DFT results

Q: What does RPBE give for a regular C-C bond site near the 4H-SiC/SiO$_{2}$ interface (polar (0001)/(000-1) faces, model 4) (1.1 Å into the 4H-SiC from interface 1, the Si face, (0001), of 4H-SiC against SiO2, total charge 0, reaction: C-C + H2S → C-SH + H-C) (remark: one path at one site in one model; an end point may not be fully relaxed; not checked against measurements)?
A: The formation energy of the initial state from the neutral site and gas-phase H$_{2}$S is 2.50 eV.